First-principles data

At the DFT (r2SCAN) level, the (110) surface of HfN (Fm-3m) (step-cut slab, t = 16.0 Å, 2D cell 4.52 × 6.40 Å, N atom nearest the vacuum) (remark: r2SCAN probably overstates the clean faces' magnetism) shows a net Bader charge of -1.84 e, a shortest N-Hf interatomic distance of 2.189 Å and a site-resolved magnetic moment of 0.00 μ_B.
According to DFT (r2SCAN), the (11-20) surface of TaN (P-6m2) (WC-type structure, 16.1 Å slab, with a stepped cut in a cell of 2.88 × 10.17 Å, on one of the slab's two faces, for the N atom 0.18 Å below the outermost atom) (remark: r2SCAN probably overstates the clean faces' magnetism) has a net Bader charge of -1.60 e and a shortest N-Ta interatomic distance of 2.06 Å.
According to DFT (r2SCAN), the (111) surface of RuAl (Pm-3m) (15.5 Å slab, with a stepped cut in a cell of 4.22 × 7.30 Å, for the Ru atom 1.39 Å below the outermost atom) (remark: r2SCAN probably overstates the clean faces' magnetism) has a net Bader charge of -2.29 e, a shortest Ru-Al interatomic distance of 2.465 Å and a site-resolved magnetic moment of 0.26 μ_B.
According to DFT (r2SCAN), the (100) surface of Mo (Im-3m) (reconstructed surface, 4.46 × 4.46 Å in-plane cell, 15.8 Å slab cut between planes separated by 1.58 Å, molybdenum site 1.44 Å deeper than the outermost atom) (remark: r2SCAN probably overstates the clean faces' magnetism) has a net Bader charge of 0.06 e and a nearest-neighbor Mo-Mo distance of 2.463 Å.
At the DFT (r2SCAN) level, the (100) surface of PtAl2 (Fm-3m) (fluorite-type structure, 17.7 Å slab, with a stepped cut in a cell of 4.17 × 8.34 Å, on one of the slab's two faces, for the Pt atom 0.42 Å below the outermost atom) shows a net Bader charge of -2.58 e and a shortest Pt-Al interatomic distance of 2.398 Å.
At the DFT (r2SCAN) level, the (111) surface of NbC (Fm-3m) (15.5 Å slab, with a stepped cut in a cell of 6.34 × 6.34 Å at 60°, on one of the slab's two faces, for the Nb atom 2.33 Å below the outermost atom) shows a net Bader charge of 1.61 e and a shortest Nb-C interatomic distance of 2.162 Å.
At the DFT (r2SCAN) level, the (211) surface of NaCl (Fm-3m) (Na site 1.90 Å under the highest surface atom, stepped slab, 16.0 Å thick, 7.92 × 9.69 Å² cell) shows a net Bader charge of 0.88 e and a shortest Na-Cl interatomic distance of 2.648 Å.
According to DFT (r2SCAN), the (210) surface of MgO (Fm-3m) (15.9 Å slab, cut between atomic planes 0.94 Å apart, with Mg and O outermost on both sides, reconstructed in a cell of 4.20 × 9.38 Å, for the O atom 0.92 Å below the outermost atom) has a net Bader charge of -1.67 e and a shortest O-Mg interatomic distance of 1.986 Å.
At the DFT (r2SCAN) level, the (110) surface of ZrC (Fm-3m) (16.7 Å slab, with a stepped cut in a cell of 4.71 × 6.66 Å, for the Zr atom 1.54 Å below the outermost atom) shows a net Bader charge of 1.92 e and a shortest Zr-C interatomic distance of 2.2 Å.
According to DFT (r2SCAN), the (111) surface of CdTe (F-43m) (one face of a slab cut with steps, 18.9 Å thick, lateral cell 9.27 by 9.27 Å, included angle 60°, Te lying 0.06 Å under that face's outermost atom) (remark: may depend on the slab's thickness) has a net Bader charge of -0.64 e and a shortest Te-Cd interatomic distance of 2.867 Å.
According to DFT (r2SCAN), the (01-12) surface of AlN (P63mc) (wurtzite structure, 18.3 Å slab, with a stepped cut in a cell of 6.21 × 7.96 Å at 67°, on one of the slab's two faces, for the outermost Al atom) (remark: may depend on the slab's thickness) has a net Bader charge of 2.30 e and a shortest Al-N interatomic distance of 1.751 Å.
At the DFT (r2SCAN) level, the (310) surface of Al (Fm-3m) (step-cut slab, t = 15.8 Å, 2D cell 6.31 × 7.98 Å, Al atom nearest the vacuum) shows a net Bader charge of -0.02 e and a nearest-neighbor Al-Al distance of 2.725 Å.
According to DFT (r2SCAN), the (110) surface of CaF2 (Fm-3m) (fluorite-type structure, 15.4 Å slab, with a stepped cut in a cell of 3.84 × 10.87 Å, for the F atom 1.96 Å below the outermost atom) has a net Bader charge of -0.84 e and a shortest F-Ca interatomic distance of 2.22 Å.
At the DFT (r2SCAN) level, the (0001) surface of MoP (P-6m2) (WC-type structure, 15.9 Å slab, with a stepped cut in a cell of 3.24 × 5.60 Å, for the Mo atom 1.53 Å below the outermost atom) shows a net Bader charge of 0.72 e and a shortest Mo-P interatomic distance of 2.408 Å.
At the DFT (r2SCAN) level, the (0001) surface of WC (P-6m2) (WC-type structure, 17.0 Å slab, with a stepped cut in a cell of 5.82 × 5.82 Å at 60°, on one of the slab's two faces, for the W atom 1.28 Å below the outermost atom) shows a net Bader charge of 1.11 e and a shortest W-C interatomic distance of 2.121 Å.
According to DFT (r2SCAN), the (110) surface of LiF (Fm-3m) (F site 1.37 Å under the highest surface atom, stepped slab, 15.5 Å thick, 3.99 × 5.64 Å² cell) has a net Bader charge of -0.91 e and a shortest F-Li interatomic distance of 1.867 Å.